formula  space group  theory  refractive index calculated with the PBEsol functional  optical birefringence from the PBEsol functional
TlPb2Cl7  C2/m  PBEsol, on the structure from r2SCAN+rVV10, of the electrons alone, at long wavelengths  2.177  0.261